Simulation summary

According to ωB97M-V//r2SCAN+rVV10, the reaction Al* + Hacnac(g) → Al(acnac)* + H* (on O) (acnac = 4-iminopent-2-en-2-olate) at a top Al atom (originally bonded to 3 O) on clean a-Al2O3 (in-plane supercell area: 1.11 nm2) (remark: not checked against measurements; one patch of a glass that a learned potential made) has a reaction energy of the ligand's uptake of -2.66 eV.
According to HSE06-D3(BJ)//r2SCAN+rVV10, the reaction Hf(acac)3* + F* + Sn(acac)2(g) → Hf(acac)4* + SnF(acac)(g) at a top Hf atom (originally bonded to 5 F and 1 O) on amorphous HfO2 film surface carrying 6.7 fluorine atoms per nm² (in-plane supercell area: 1.19 nm2) (remark: not checked against measurements; a state may be metastable; crowded by its periodic images; one patch of a glass that a learned potential made; the surface is metastable, as it has a lower form) has a reaction energy of the ligand's uptake of -0.07 eV.
At the rev-vdW-DF2//r2SCAN+rVV10 level, the reaction Al* + F* + C2H6(g) → Al(C2H5)* + HF(g) at the added Al atom (originally bonded to 5 F) on α-AlF3(01-12) with one extra AlF3 formula unit (in-plane supercell area: 1.92 nm2) (remark: not checked against measurements) shows a reaction energy of the ligand's uptake of 1.81 eV.
According to rev-vdW-DF2//r2SCAN+rVV10, the reaction Hf(OCH3)* + F* + Si(CH3)3(OCH3)(g) → Hf(OCH3)2* + SiF(CH3)3(g) at a top Hf atom (originally bonded to 6 F) on HfF4(100) (1.52 nm² cell) (remark: not checked against measurements; a state may be metastable) has a reaction energy of the ligand's uptake of -0.29 eV.
According to HSE06-D3(BJ)//r2SCAN+rVV10, the reaction HfI* + F* + HI(g) → HfI2* + HF(g) at a top Hf atom (originally bonded to 6 F) on amorphous HfF4 model (in-plane supercell area: 1.39 nm2) (remark: not checked against measurements; one site of one small amorphous model) has a reaction energy of the ligand's uptake of 0.25 eV.
According to HSE06-D3(BJ)//r2SCAN+rVV10, the reaction ZrH* + F* + SiH4(g) → ZrH2* + SiH3F(g) at a top Zr atom (originally bonded to already come out onto the surface, 6.4 Å from its site, and has 6 F) on fluorinated m-ZrO2(-111) with 18.0 F/nm² (reconstructed surface, 1.33 nm² cell) (remark: not checked against measurements; includes a rearrangement of the surface; the surface has many rebuilt forms, and lower ones may exist; the surface is metastable, as it has a lower form) has a reaction energy of the ligand's uptake of 0.60 eV.
At the ωB97M-V//r2SCAN+rVV10 level, the reaction Ni* + PMe3(g) → Ni(PMe3)* at a top Ni atom (originally bonded to 5 Cl) on NiCl2(10-14) (1.44 nm² cell) (remark: not checked against measurements) shows a reaction energy of the ligand's uptake of -1.53 eV.
At the HSE06-D3(BJ)//r2SCAN+rVV10 level, the reaction ZrBr* + F* + HBr(g) → ZrBr2* + HF(g) at a top Zr atom (originally bonded to 6 F) on (-111) crystal plane of beta-phase ZrF4, as a surface (in-plane supercell area: 1.80 nm2) (remark: not checked against measurements; a state may be metastable) shows a reaction energy of the ligand's uptake of 0.38 eV.
At the RPBE//r2SCAN+rVV10 level, the reaction Ga(hfac)* + F* + Hhfac(g) → Ga(hfac)2* + HF(g) at a top Ga atom (originally bonded to 6 F) on GaF3(01-12) at its sixfold site (2.01 nm² cell) (remark: not checked against measurements; a state may be metastable) shows a reaction energy of the ligand's uptake of 1.81 eV.
According to rev-vdW-DF2//r2SCAN+rVV10, the reaction Zn* + F* + H2(g) → ZnH* + HF(g) at a top Zn atom (originally bonded to 4 F and 1 O) on surface-fluorinated wurtzite ZnO(10-10), θ(F) = 11.9 nm⁻² (in-plane supercell area: 1.34 nm2) (remark: not checked against measurements; a state may be metastable; the surface is metastable, as it has a lower form) has a reaction energy of the ligand's uptake of 0.92 eV.